Simulation summary

EuMn(CO$_{3}$)$_{2}$ (space group #148)
functional: r2SCAN+U
spin splitting between the valence band edges: 3.32 eV
energy separation between the spin-up and spin-down conduction band minima: 0.03 eV

KPuO2(NO3)3 (space group C2/c)
functional: r2SCAN+U
spin splitting between the valence band edges: 0.10 eV
energy separation between the spin-up and spin-down conduction band minima: 0.41 eV